Computed values

## 3C-SiC (space group F-43m), interstitial Mg, charge +2, no free-carrier scattering, 1e20 defects/cm³
PBEsol (partly with r2SCAN force constants) + T-matrix and Boltzmann transport results
remark: the same calculation in r2SCAN missed its lab check on dopants that give free carriers; the defect's scattering is probably a little low
mean phonon-defect scattering rate (2 THz): 0.17 ns⁻¹
mean phonon-defect scattering rate (3 THz): 1.0 ns⁻¹
mean phonon-defect scattering rate (4 THz): 4.0 ns⁻¹
mean phonon-defect scattering rate (6 THz): 34 ns⁻¹
mean phonon-defect scattering rate (8 THz): 140 ns⁻¹
mean phonon-defect scattering rate (12 THz): 230 ns⁻¹